First-principles data

AuAg5In2 (Pbam), neutral Au vacancy, 32 atoms per supercell, pure elements as reference
functional: r²SCAN
energy of formation: 0.79 eV